Simulation summary

O-site N dopant in a-InGaZnO₄ (3 K/ps quench), O site originally coordinated by Ga (1.84 Å) and two In (2.06 and 2.12 Å) by HSE06 (relaxed in HSE06) (remark: a learned potential made the glass; not checked against measurements, and a related check on crystals missed; one site in one model) → effective two-electron correlation energy (U_eff) 0.24 eV
near-interfacial V_O in a stack of nitrided SiO₂ on the polar basal planes of 4H-SiC, 0.6 Å into the amorphous SiO2 from interface 2, the C face, (000-1), of 4H-SiC against nitrided SiO2, at a site bonded to 1 C + 1 Si by HSE06 (remark: one site in one model; this method missed its lab check) → effective correlation energy U (negative for negative-U behavior), charge state -1 -1.54 eV
N-containing SiO₂ on Si(110), Si dangling bond (backed by three Si, a centre of the Pb family) near the interface, z = 1.0 Å into Si, with z = 0 at interface 2 by r2SCAN (remark: one site in one model; the same calculation in HSE06 failed its lab check) → effective correlation energy U (negative for negative-U behavior), charge state 0 0.79 eV
self-trapped holes (a peroxide at charge +2) in amorphous In-Ga-Zn oxide (In:Ga:Zn = 1:3:2), on atoms within a few Å of an O site at the top of the valence band, originally bonded to Zn at 1.93 Å, Zn at 2.07 Å, In at 2.09 Å, Zn at 2.14 Å by r2SCAN (remark: a learned potential made the glass; not checked against measurements, and a related check on crystals missed; a single hole may be bound too weakly; one site in one model; the holes would rather be in the valence band) → effective two-electron correlation energy (U_eff) 0.10 eV
O at an interstitial site in amorphous In-Ga oxide (In:Ga = 1:5 at. ratio), site relaxing to a peroxide at q = 0, d(O–Ga) = 1.88 Å and d(O–In) = 2.13 Å on the first O, d(O–Ga) = 1.96, 1.98 Å on the second by DD-PBE0 (remark: a learned potential made the glass; not checked against measurements, and a related check on crystals missed; a single hole may be bound too weakly; one site in one model) → effective two-electron correlation energy (U_eff) -0.22 eV
O interstitial in 5:1:6 (In:Ga:Zn) amorphous In-Ga-Zn oxide, at a site where it rests at charge 0 as a peroxide ion, with O bonded to In at 2.24 Å, In at 2.31 Å, Zn at 2.42 Å, and O bonded to In at 2.20 Å, In at 2.31 Å, In at 2.35 Å by HISS (remark: a learned potential made the glass; not checked against measurements, and a related check on crystals missed; a single hole may be bound too weakly; one site in one model) → effective two-electron correlation energy (U_eff) -1.35 eV